Simulation summary

crystal	case	theory	remark	isotropic HFCC (33S) of the atom with the largest spin population, charge state +2 [MHz]
vacant O site with SH introduced, near the interface of amorphous Al2O3 on amorphous InGaZnO4	0.2 Å from interface 1 on the amorphous InGaZnO4 side	hybrid DFT (HSE06)	one site in one model; the passivant doesn't stay bonded at the defect; this method missed its lab check	146.8